Simulation summary

DFT (r2SCAN) predicts that MgVRh2 [Fm-3m] has a crystal density of 8.30 g/cm³, a signed distance to the hull of all other phases (positive above) of 63 meV per atom, a cohesive energy per atom of 4.78 eV per atom and a N(EF) of 0.70 per eV per atom. DFT (r2SCAN) gives Ru22H3 [P2_1/m, no. 11] a crystal density of 11.96 g/cm³, a signed distance to the hull of all other phases (positive above) of 71 meV per atom, a cohesive energy per atom of 5.74 eV per atom and a N(EF) of 0.75 per eV per atom. DFT (r2SCAN) predicts that gadolinium oxyhydride [F-43m, no. 216] has a crystal density of 7.49 g/cm³, a signed distance to the hull of all other phases (positive above) of -42 meV per atom and a cohesive energy per atom of 5.47 eV per atom. DFT (r2SCAN) gives Ir8Zn4GaSi3 [I4/mmm, no. 139] a crystal density of 15.36 g/cm³, a signed distance to the hull of all other phases (positive above) of 46 meV per atom, a cohesive energy per atom of 5.44 eV per atom and a N(EF) of 0.17 per eV per atom. r²SCAN+rVV10 predicts that NaSbO3·H2O [C2/m, no. 12] has a crystal density of 4.01 g/cm³, a signed distance to the hull of all other phases (positive above) of 5 meV per atom and a cohesive energy per atom of 4.04 eV per atom. DFT (r2SCAN) predicts that Nb4Ni14TlSb2 [I4/mmm] has a crystal density of 8.97 g/cm³, a signed distance to the hull of all other phases (positive above) of 39 meV per atom, a cohesive energy per atom of 4.89 eV per atom and a N(EF) of 0.41 per eV per atom. vdW-DF-cx gives ReAlSi [P4/nmm, no. 129] a crystal density of 9.84 g/cm³ and a signed distance to the hull of all other phases (positive above) of -113 meV per atom. Measurements on MoB2 (hexagonal, P6/mmm) find a density of 7.8 g/cm³. Measurements on MoB2 (phase not stated) find a cohesive energy of 446.1 kcal/mol (derived from the formation enthalpy). DFT (r2SCAN) predicts that molybdenum diboride [R-3m, no. 166] has a crystal density of 6.82 g/cm³, a signed distance to the hull of all other phases (positive above) of 108 meV per atom, a cohesive energy per atom of 6.35 eV per atom and a N(EF) of 0.13 per eV per atom. DFT (r2SCAN) predicts that Ti2Ta3Au2 [I4/mmm, no. 139] has a crystal density of 14.15 g/cm³, a signed distance to the hull of all other phases (positive above) of 22 meV per atom, a cohesive energy per atom of 5.94 eV per atom and a N(EF) of 0.91 per eV per atom. DFT-PBEsol predicts that NbMoN3 [Cmcm, no. 63] has a crystal density of 7.25 g/cm³, a signed distance to the hull of all other phases (positive above) of 220 meV per atom and a N(EF) of 0.52 per eV per atom. r²SCAN+rVV10 predicts that Ba4AgSc2O7Br2 [I4mm, no. 107] has a crystal density of 5.75 g/cm³, a signed distance to the hull of all other phases (positive above) of 18 meV per atom, a cohesive energy per atom of 5.60 eV per atom and a N(EF) of 0.04 per eV per atom. DFT (r2SCAN) gives CsAuTe [Pmma] a crystal density of 6.18 g/cm³, a signed distance to the hull of all other phases (positive above) of -53 meV per atom and a cohesive energy per atom of 2.95 eV per atom. DFT (r2SCAN) gives Ho3YBe4Si4 [P-3m1, no. 164] a crystal density of 5.87 g/cm³, a signed distance to the hull of all other phases (positive above) of -1 meV per atom and a N(EF) of 0.40 per eV per atom. r²SCAN+rVV10 predicts that Be2HfZrTe2 [P-3m1, no. 164] has a crystal density of 8.28 g/cm³, a signed distance to the hull of all other phases (positive above) of 918 meV per atom, a cohesive energy per atom of 4.05 eV per atom and a N(EF) of 0.62 per eV per atom. r²SCAN+rVV10 predicts that Zn26SnTe27 [P3m1, no. 156] has a crystal density of 5.68 g/cm³, a signed distance to the hull of all other phases (positive above) of 28 meV per atom and a cohesive energy per atom of 2.60 eV per atom. DFT (r2SCAN) predicts that NiPd2Si3 [Pnma, no. 62] has a crystal density of 7.14 g/cm³, a signed distance to the hull of all other phases (positive above) of 30 meV per atom, a cohesive energy per atom of 4.96 eV per atom and a N(EF) of 0.24 per eV per atom.